DFT results

Q: What does DFT-r2SCAN give for V2MoIr (#225)?
A: The energy of formation is -0.4 eV per atom.

Q: What does optB88-vdW give for stannite Cu2ZnSiTe4 (I-42m)?
A: The energy of formation is -0.1 eV per atom.

Task: estimate the MACE-MPA-0 (machine-learned potential) result for Li5AgIn2Al4Se12 (#82).
Answer: energy of formation -1.0 eV per atom

Task: estimate the DFT-PBEsol result for B5AlN4As2 (#156).
Answer: energy of formation -0.3 eV per atom

Q: What does r2SCAN+rVV10 give for ordered InP0.5Sb0.5 (#122) (remark: doubtful: it includes the strain energy of another functional's geometry)?
A: The energy of formation is -0.3 eV per atom.

Q: What does DFT-r2SCAN give for SrZn3In (I4mm)?
A: The energy of formation is -0.3 eV per atom.

Task: estimate the PET-MAD-S 1.6 (machine-learned potential) result for AuTe2S (#8).
Answer: energy of formation 0.0 eV per atom

Q: What does MACE-MPA-0 (machine-learned potential) give for MgZr2C (#160)?
A: The energy of formation is -0.5 eV per atom.

Task: estimate the DFT (LDA) result for ZnSc2GeN4 (Pm).
Answer: energy of formation -1.2 eV per atom

Task: estimate the DFT-PBEsol result for BePb3S3Se (R3m).
Answer: energy of formation -0.4 eV per atom

Task: estimate the MACE-MPA-0+D3(BJ) (machine-learned potential) result for InGaS3 (#36).
Answer: energy of formation -0.7 eV per atom

Task: estimate the DFT-r2SCAN result for ordered Hg0.2Cd0.8S0.2Se0.8 (#44).
Answer: energy of formation -0.7 eV per atom